Computed values

According to r2SCAN, Zr substituting for Hf at the (1̄11) twin boundary in monoclinic HfO₂ (q = 0, 1 solute atom per 1.32 nm²) (remark: not checked against measurements) has a Rice-Wang embrittlement energy per solute atom, signed negative for embrittlers and positive for cohesion enhancers, solute at its lowest-energy site on either fracture surface of -0.01 eV, a change in ideal work of separation per area, solute in its most stable free-surface site on either side of 0.00 J m-2 and a free-surface segregation energy ΔE_seg^FS in HfO₂, relative to the solute on a substitutional bulk site, for the most stable site on either fracture surface (negative = segregation favored) of -0.12 eV.
According to r2SCAN, the recoil ejection of SiF from the surface of hydrogen-terminated silicon (110) surface (one H per topmost atom) after replacing 4.8 hydrogen atoms per square nanometer with fluorine (surface-normal impulse toward the vacuum on all of SiF, linked to the slab by 3 Si–Si bonds, its Si located 1.29 Å below the uppermost atom, 1.25 nm² cell at 0 K) (remark: this method missed its lab check on differences between elements' cohesive energies) has an E_removal (neutral SiF to infinite separation, unrelaxed) of 6.57 eV.
At the binary-encounter-Bethe (BEB) theory on G0W0 levels//ωB97X-D3(BJ) level, gaseous ZrCl3(OSiMe3) (name: trichloro(trimethylsiloxo)zirconium) (remark: not checked against measurements) shows a σ_max (total electron-impact ionization) of 28.2 Å² and an electron energy at the peak of the ionisation cross section of 72 eV.
At the HSE06 level, a F–Hf defect pair (FO–HfGe) in quartz-type germanium dioxide (most favourable atomic arrangement for each defect charge) (remark: not checked against measurements) shows a formation enthalpy change ΔHf of the defect (q = +1, EF = E_VBM) at -1.5% hydrostatic volumetric strain of 46 meV, a formation enthalpy change ΔHf of the defect (q = +1, EF = E_VBM) at +1.5% hydrostatic volumetric strain of -48 meV, a change in defect formation energy at -2% biaxial strain in the (001) plane for charge state +1, with the Fermi level at the VBM of 82 meV, a change in defect formation energy at +2% biaxial strain in the (001) plane for charge state +1, with the Fermi level at the VBM of -72 meV, a formation energy at -1% strain under [100] uniaxial stress relative to the unstrained crystal, charge state +1, energetically most favourable orientation, Fermi level at the valence band maximum of -35 meV and a formation energy at +1% strain under [100] uniaxial stress relative to the unstrained crystal, charge state +1, energetically most favourable orientation, Fermi level at the valence band maximum of -40 meV.
According to rev-vdW-DF2, the band of the bend of OH bonded to Si (the higher in wavenumber of 2 such; one mode per cell) at the reacting site after the step O-H* + SiMe3(NEt2) → O-SiMe2(NEt2)* + CH4 on hydroxylated (101) face of α-cristobalite SiO₂ with 4.9 OH nm⁻² present as single silanols (simulation cell of 1.6 nm²) (remark: not checked against measurements; the product may have lower forms) has a surface-normal component of the infrared intensity per cell of 35 km/mol.
At the r2SCAN-D4//ωB97X-D3(BJ) level, the gas-phase abstraction SiH(N(CH3)2)3 + O → SiH(N(CH2)(CH3))(N(CH3)2)2 + OH (remark: the same calculation in ωB97M-V missed its lab check on activation energies) shows an enthalpy barrier at 298 K with respect to the free reactants on the triplet potential energy surface of -41.1 kJ mol⁻¹.
According to r2SCAN ΔSCF on r2SCAN+rVV10 geometries, an O atom (in CO; bonded to C; one of 2 alike) of the adsorbed product of the step Co(C5H5)(CO)* → Co(C5H5)* + CO* (earlier: CoCp(CO)2 dissociates at its bond to CO) on adsorbate-free Rh (111) facet (adsorbed at a surface density of 1.01 × 10¹⁴ per cm²) (remark: its lab check passed, but had no case like this; may be in another magnetic state; the product may have lower forms) has an O 1s binding energy (referenced to the Fermi level, calibrated to one measured line) of 530.40 eV.
At the r2SCAN+rVV10//rev-vdW-DF2 level, the reaction SiCl₂N(C(CH₃)(NCH(CH₃)₂))(CH(CH₃)₂)* → iPr-amd* + SiCl₂* on Ni/Si-terminated NiSi(010) (axes b < a < c) (iPr-amd: N,N'-diisopropylacetamidinate) (remark: not checked against measurements) shows a ΔE_rxn (species adsorbed separately) of -0.93 eV.
At the LAK on r2SCAN geometries level, an O atom (bonded to 2 In and 1 Zn; to 2 In and 2 Zn without the defect; 3.93 Å from the defect) at an O vacancy (charge 0; the missing O was bonded to 2 In and 1 Zn; nearest metals Zn at 1.6 Å, In at 1.7 Å, In at 1.8 Å, In at 3.3 Å and Zn at 3.6 Å) in non-crystalline In-Zn oxide of metal composition In:Zn = 1:2 (remark: such values missed their lab check; a learned potential made the glass) shows a ¹⁷O QCC (C_Q) of 4.00 MHz.
According to r2SCAN+rVV10, the band of the umbrella of CH3 bonded to N (mixed with the antisymmetric deformation of CH3 bonded to N; 2 modes per cell) at the reacting site before the step NMe2* → NMe* + CH3* (earlier: NMe2 is adsorbed alone) on bare (0001)-oriented Ru (simulation cell of 1.0 nm²) has a portion of the band attributable to the stated motion of 78 %.
At the harmonic transition-state theory on r2SCAN+rVV10//rev-vdW-DF2 level, CH₂C(a) → CH₂(a) + C(a), NiAl(100), Al termination (remark: the same calculation in rev-vdW-DF2 missed its lab check on barriers) shows a log10 of the forward rate coefficient in s⁻¹ at 200 °C of -2.6, a log10 of the forward rate coefficient in s⁻¹ at 300 °C of 0.1, a log10 of the forward rate coefficient in s⁻¹ at 400 °C of 2.1 and a log10(k_rev/s⁻¹) at 300 °C, per site at unit coverages of -8.1.
According to r2SCAN, the Ta-N pair (Ta on Mo's site and interstitial N) in Mo (Im-3m) (108-site supercell, 2.19 Å apart, sharing 4 host neighbours, N beside 5 Mo) has a minimum N-Mo distance of 1.94 angstrom.